Calculated properties

transition-state theory on rev-vdW-DF2//r2SCAN+rVV10 gives the reaction O-H* + Hf(OtBu)4 → O-Hf(OtBu)3* + tBuOH (Hf(OtBu)4 = tetrakis(tert-butoxo)hafnium) at a full inhibitor layer of butanethiol (bound by BuSH + OH* → C4H9S* + H2O; 3.3 per nm²) on a-HfO2 with a surface OH coverage of 6.7 per nm² (1.19 nm² slab cell, gas phase at 10 Pa) (remark: not checked against measurements; a surface atom is drawn up, over an unknown barrier; an unconfirmed saddle; crowded by its periodic images; one patch of a glass that a learned potential made; with estimated vibrations) a log10 of the net rate per site in s⁻¹ at 150 °C, for this reaction in the absence of competing ones of -17.5, a log10 of the net rate per site in s⁻¹ at 250 °C, for this reaction in the absence of competing ones of -15.6 and a log10 of the net rate per site in s⁻¹ at 350 °C, for this reaction in the absence of competing ones of -14.3. DFT-r2SCAN predicts that C on Si's site near the interface of SiO2 on the polar faces of 4H-SiC (0.8 Å into the 4H-SiC from interface 1, the Si face, (0001), of 4H-SiC against SiO2) (remark: one site in one model; includes a wider rearrangement of the stack; the same calculation in HSE06 missed its lab check) has a thermodynamic charge-state transition energy (+2/0) measured from the valence band top of 4H-SiC of 0.18 eV. HSE06 + transition-state theory with r2SCAN prefactors predicts that interstitial H in amorphous In-Ga oxide (In:Ga = 1:5) (180-atom sample no. 5) (remark: a learned potential made the glass; the activation energy is too high, to judge by measurements) has an effective activation energy of defect diffusion, charge state +1, 100 to 400 °C of 1.18 eV and a log10 D0 (cm²/s), q = +1, 100–400 °C of -1.6. r2SCAN with HSE06 band edges gives titanium in an interstitial position (Ti(i)) in monoclinic InAl7N8 [Cm] (ordered alloy) (remark: a lower state may be missing; a further charge may be stable) a q_max (stable charge states) of 4 e and a lowest charge state that is stable of 0.00 e.